Computed values

DFT (PBEsol) gives CuAl₇ (Pmmm, no. 47) an electron-phonon coupling constant λ of 0.448 and an electron mean free path at 300 K of 15.08 nm. DFT (r2SCAN) predicts that Al₅Ga (Cmmm, no. 65) has an electron-phonon coupling constant λ of 0.467 and an electron mean free path at 300 K of 18.05 nm.